First-principles data

Ti₂RuAu (#123), (110) surface plane, slab thickness = 8.6 Å; HSE12s+SOC; electron work function 4.4 eV
Ba₂CuZn (#160), (112̄0) surface plane, slab thickness = 8.9 Å; MVS; electron work function 2.4 eV
Ru₇Ni₃ (#187), Pt atom occupying a Ru lattice site (site 4 of 4), 14.3% Pt doping; GGA-PBEsol; average DOS within approximately ±0.4 eV of the Fermi level 1.142 states/eV per atom; spin polarisation near the Fermi level -19.53 %; total spin moment per cell 1.269 Bohr magnetons; largest local magnetic moment (spin contribution) 0.599 Bohr magnetons
alpha-chromium metal, (311) surface plane, slab thickness = 11.5 Å; r²SCAN+rVV10; electron work function 4.2 eV [experiment: Cr (Im-3m): work function 4.44 eV (photoelectric)]